| Formula | Symmetry | Method | Result |
|---|---|---|---|
| hexagonal Sc<sub>4</sub>C<sub>2</sub>BiS | #187 | r²SCAN | mean Bader charge (Sc) 1.70 e; mean Bader charge (C) -2.23 e; mean Bader charge (Bi) -0.93 e; mean Bader charge (S) -1.41 e |
| tetragonal SnPdRhLaSb | #129 | r²SCAN | mean Bader charge (La) 1.59 e; mean Bader charge (Rh) -0.67 e; mean Bader charge (Pd) -1.01 e; mean Bader charge (Sn) 0.17 e; mean Bader charge (Sb) -0.08 e |
| Sr6TeSe5 | C2/m | r2SCAN+rVV10 | mean Bader charge (Sr) 1.50 e; mean Bader charge (Te) -1.46 e; mean Bader charge (Se) -1.51 e |
| tetragonal VTiSb | #139 | r²SCAN | mean Bader charge (Ti) 1.13 e; mean Bader charge (V) 0.43 e; mean Bader charge (Sb) -1.56 e |
| monoclinic Zn<sub>6</sub>AuNi | #12 | r²SCAN | mean Bader charge (Ni) -0.25 e; mean Bader charge (Au) -0.79 e; mean Bader charge (Zn) 0.17 e |
| tetragonal MnCr<sub>3</sub> | #123 | r²SCAN | mean Bader charge (Cr) 0.04 e; mean Bader charge (Mn) -0.12 e |
| Cs2PuO2Cl4 | C2/m | r2SCAN+U | mean Bader charge (Cs) 0.89 e; mean Bader charge (Pu) 2.61 e; mean Bader charge (O) -0.78 e; mean Bader charge (Cl) -0.71 e |
| monoclinic CuPd<sub>4</sub>Sb | #12 | r²SCAN | mean Bader charge (Pd) -0.22 e; mean Bader charge (Cu) 0.26 e; mean Bader charge (Sb) 0.61 e |
| rhombohedral SnMnS<sub>2</sub> | #166 | r²SCAN | mean Bader charge (Mn) 1.34 e; mean Bader charge (Sn) 0.45 e; mean Bader charge (S) -0.89 e |
| monoclinic Ag<sub>6</sub>Cu | #12 | r²SCAN | mean Bader charge (Cu) 0.11 e; mean Bader charge (Ag) -0.02 e |
| monoclinic In<sub>5</sub>Se | #12 | r²SCAN | mean Bader charge (In) 0.19 e; mean Bader charge (Se) -0.95 e |
| FeCo2 | I4/mmm | r²SCAN | mean Bader charge (Fe) 0.19 e; mean Bader charge (Co) -0.10 e |